Calculated properties

Compound & Space group & Case & Theory & Remark & Result \\
\hline
monoclinic HfO$_2$ & P2$_1$/c, No. 14 & nitrogen substituting for oxygen neighboring an oxygen-site vacancy, charge +1, on the O site with 3 Hf at 2.04 to 2.14 Å and the O site with 4 Hf at 2.14 to 2.25 Å, atom: Hf with 5 O at 2.05 to 2.25 Å and 1 N at 2.07 Å, 2.1 Å from the defect & r2SCAN & - & Hf Bader charge q (ground state) 2.55 e; Δq$_{Bader}$(Hf) relative to the pristine bulk -0.10 e \\
As substituting for Si at the Σ5 (310)[001] symmetric tilt grain boundary in diamond-cubic Si & - & substituting for Si 1.0 Å from the boundary plane, charge +1, one solute atom per 0.94 nm² & r2SCAN & not checked against measurements; no finite-size charge correction & solute segregation energy, referenced to a substitutional site in bulk Si (negative values favour segregation) -0.04 eV \\
unfunctionalized GaN(10-10) & - & ordered monolayer of the thiol C18H38S (R-SH → RS* + H*, R = octadecyl, H* on a surface anion) & optB88-vdW on rev-vdW-DF2 geometries & not checked against measurements; a small difference, which magnifies errors & reaction energy ΔE$_r$ per molecule inserted into the monolayer (from 2.43 to 3.04 molecules/nm², negative if downhill) -5.3 eV; reaction energy ΔE$_r$ per molecule inserted into the monolayer (from 3.04 to 4.06 molecules/nm², negative if downhill) -5.0 eV \\
IrSi & Pnma, No. 62 & (100) face, outer planes as cut: Si/Ir2/Si/Si at depths of 0.0/1.0/2.0/2.8 Å, axes: 5.6 × 3.3 × 6.3 Å & rev-vdW-DF2 & not checked against measurements & surface energy 2.72 J m⁻² \\
single Au atom on freestanding 1T-HfSe$_2$ monolayer with two Se vacancies at nearest sites on opposite faces & - & at the energy maximum along the penetration reaction coordinate & r²SCAN+rVV10 & - & out-of-plane distance from the centre plane of the sheet 0.00 Å; electrons lost by Au according to Bader charge analysis -0.81 e; d$_{min}$(Au–Hf) 2.61 Å; sheet deformation energy 0.46 eV \\
Mg at the Σ3 (112)[1-10] symmetric tilt grain boundary (coherent twin) in bcc Mo & - & substituting for Mo, 8.22 solute atoms per nm² & r2SCAN & the solute's site lies off the boundary plane; the solute changed the boundary's structure & minimum Mg-Mg distance 2.73 Å; closest Mg-Mo approach 2.75 Å; Bader partial charge on the Mg solute 1.53 e; GB expansion along the plane normal, referenced to the clean GB 0.10 Å \\
a single Cu adatom on Cu(100) with Mn in a quarter of its top layer & - & - & PBEsol & the added element's arrangement is assumed & nearest-neighbor Cu distance at the saddle point of the minimum-barrier hop 2.27 Å; transition-state height above the clean surface's topmost atom, for the lowest-barrier hop 1.79 Å; Bader charge at the transition state for the most favourable hop -0.11 e; adatom spin moment magnitude (Hirshfeld) at the lowest-barrier hopping saddle point 0.09 μB \\
uncovered (111) face of rhodium & - & C atom (in CH3In; bonded to 3 H and In) of reacted InMe3 (split into CH3In (on Rh) and 2 × CH3 (on Rh)), coverage 1.01 × 10¹⁴ cm⁻² & PBEsol ΔSCF on r²SCAN+rVV10 geometries & not checked against measurements; other products may be lower; a charge-transfer final state, so the main line may lie higher & C 1s core-electron binding energy shift (ΔCEBE) from C attached to 3 H and one In in gaseous Me3In, with the substrate's pre-adsorption work function φ added -0.37 eV \\
a-InGaZnO$_4$ at a low density of 5.24 g/cm³ & - & O atom (bonded to 1 In, 1 Ga and 1 Zn; 3.04 Å from the defect) at an O vacancy (charge 0; the missing O was bonded to 2 Ga and 2 Zn; nearest metals Ga at 1.5 Å, Ga at 1.6 Å, Zn at 2.5 Å, Zn at 3.3 Å and Zn at 3.6 Å) & r2SCAN & not checked against measurements; a learned potential made the glass; with the core hole its sign may differ & initial-state contribution to the O 1s binding energy shift from the average over O atoms in the defect-free film -0.13 eV; change in the atom's initial-state O 1s binding energy on introducing the defect -0.39 eV \\
amorphous SiO$_2$ with 4.1 OH/nm² & - & reaction O-H* + MoO2Cl2 → O-MoO2Cl* + HCl at a full inhibitor layer of aniline (bound by aniline + OH* → C6H6N* + H2O; 3.4 per nm²), cell footprint 1.45 nm² & rev-vdW-DF2//r²SCAN+rVV10 & not checked against measurements; one patch of a glass that a learned potential made; the slab has a lower form & transition-state energy relative to the separated reactants 1.27 eV; E$_a$ from the adsorbed state 1.77 eV; reaction energy from the separated reactants to the adsorbed products 0.03 eV; ΔE, separated reactants → separated products 0.37 eV \\
Mg/Zr co-substituted wurtzite AlN with cation-site fractions of 16.7% Mg and 16.7% Zr & - & (0001) layer biaxially strained by 0%, one Al$_{32}$Mg$_8$Zr$_8$N$_{48}$ quasirandom cell, no configurational averaging & LDA & not checked against measurements & v$_L$ along c at constant D 8.49 km/s \\
MoSi2 & I4/mmm & C11b structure, in shear on (011) along [100], other stresses relaxed & r2SCAN & past the first instability in r2SCAN & stiffness of the softest long-wavelength acoustic mode at a shear strain of 17.5% 19.9 GPa \\
amorphous phosphosilicate with a 1:8 phosphorus-to-silicon atom ratio (represented by Si$_{32}$P$_4$O$_{74}$) & - & one N2 molecule, lowest-energy site in one cell, centered 2.73 Å from the nearest atom of the pristine glass, shortest contact N–O 2.74 Å & r²SCAN+rVV10 & not checked against measurements; the glass is a bond-switching model & solution energy (relative to the free gas, negative if bound) -0.21 eV; solution-energy zero-point correction ΔE$_{ZPE}$ 0.04 eV \\
an O vacancy near the interface of amorphous SiO2 on amorphous InGaZnO4 & - & 6.4 Å into the amorphous InGaZnO4 from interface 1, at a site bonded to 1 Ga + 1 In + 1 Zn & TASK & one site in one model; the glass itself may hold the carrier; a nearby site is lower; a lower state of another sort isn't counted; a lower structure may be missing; the same calculation in HSE06 missed its lab check & (+2/0) charge transition level above the a-InGaZnO$_4$ VBM 1.89 eV \\
bond cleavage in CH$_3$OH* yielding CH$_3$O* and H* on the Mo/N-terminated (001) facet of β-phase Mo$_2$N & - & - & rev-vdW-DF2 & not checked against measurements & reaction energy relative to isolated adsorbed species, without coadsorbate interactions -0.71 eV \\
SiClI on the Ni/Si-terminated (111) surface of NiSi & - & - & rev-vdW-DF2 & the surface itself rearranges; a bond is so stretched that an adsorbate may be little more than its pieces; some starts fell apart, so it may be short-lived & adsorbate net charge from Bader charge analysis -0.32 e; work function change upon adsorption at one adsorbate per 1.16 nm² 0.10 eV; ω$_{max}$ of the adsorbate (harmonic) 503 cm-1 \\
amorphous Ga$_2$O$_3$ (a-Ga$_2$O$_3$) & - & Ga atom (neighbours O at 1.86, 1.86, 1.88 and 1.92 Å; nearest metal Ga at 2.81 Å; 2.28 Å from the defect) at an O vacancy (charge +1; the missing O was bonded to 3 Ga; nearest metals Ga at 1.9 Å, Ga at 2.3 Å, Ga at 2.9 Å, Ga at 3.2 Å and Ga at 3.5 Å) & r2SCAN & a learned potential made the glass; this form is never the stable one in HSE06 & s-orbital spin population in the atom's PAW sphere 0.001 electrons; p component of the local spin magnetization in the PAW sphere 0.001 electrons; spin-up minus spin-down d occupation in the atom's PAW sphere 0.003 electrons \\
gaseous Mn(OAc) & - & name: (acetato)manganese & ωB97X-D3(BJ) & - & centre-to-ligand Mn–O distance 2.132 Å; O–Mn–O interatomic angle 62 ° \\
reaction Ir(cyclo[CH2CHCHCHCHCH])(EtCp)* → Ir(EtCp)* + cyclo[CH2CHCHCHCHCH]* on Ir(111) & - & - & r²SCAN+rVV10//rev-vdW-DF2 & the same calculation in rev-vdW-DF2 missed its lab check & transition-state energy relative to the adsorbed reactant 0.59 eV \\
3C-SiC (F-43m) with B on 0.926% of the Si sites (4.5×10²⁰ cm⁻³) & - & periodic array of neutral dopants, at the undoped r2SCAN lattice, no spin-orbit coupling & r2SCAN & the same calculation in HSE06 missed its lab check & calculated change in E$_g$ with doping (host-like valence edge to host-like conduction edge) -0.031 eV \\
non-crystalline In–Ga–Zn oxide with [In]:[Ga]:[Zn] = 2:1:2 & - & O atom (bonded to 1 Ga and 2 Zn; 3.47 Å from the defect) at an O vacancy holding one H (charge +1; as H on metal; the missing O was bonded to 1 In and 2 Ga; nearest metals Ga at 2.1 Å, Ga at 2.4 Å, In at 2.7 Å, Zn at 3.2 Å and Zn at 3.2 Å) & r2SCAN & not checked against measurements; a learned potential made the glass; without the cell's charged background, about 0.2 eV higher per unit of positive charge; with the core hole its sign may differ & initial-state contribution to the O 1s binding energy shift from the average over O atoms in the defect-free film -0.12 eV; change in the atom's initial-state O 1s binding energy on introducing the defect 0.02 eV \\
an O vacancy in amorphous In-Ga-Zn oxide (In:Ga:Zn = 4:2:3) & - & 168-atom sample no. 6, Fermi level at the conduction band minimum, against ½O2 & HSE06 (relaxed in HSE06) & a learned potential made the glass; not checked against measurements & formation energy at the most stable site in charge state 0 2.40 eV \\
HfO2/SiO2 on Si0.75Ge0.25(001) strained to Si & - & O atom (bonded to 2 Si at 1.64 to 1.68 Å with an angle of 143°; 5.7 Å from the defect's centre; 0.1 Å into the Si0.75Ge0.25 from the Si0.75Ge0.25/SiO2 interface at the channel's upper face) at interstitial H (charge -1; 1.4 Å into the amorphous SiO2 from the Si0.75Ge0.25/SiO2 interface at the channel's upper face) in a stack & HSE06 ΔSCF & atoms' shifts narrowly missed their lab check; one small model of the interface; the alloy is an ordered stand-in & O 1s chemical shift relative to the same atom in the absence of the defect -0.39 eV \\
gas-phase dissociation SnMe3I⁺ → SnMe2I⁺ + CH3 & - & - & ωB97M-V//ωB97X-D3(BJ) & not checked against measurements & ΔE of dissociation at 0 K 1.15 eV \\